{"compound": "CdHg2Zn2Te5", "space_group": "R3m", "system": "(010) surface plane, 6.7 Å thick film", "method": "DFT-PBEsol", "electron affinity [eV]": 3.89}
{"compound": "Sb2SSeTe", "space_group": "C2/m", "system": "atomically thin sheet, 3 monolayers", "method": "TM", "electron affinity [eV]": 4.70}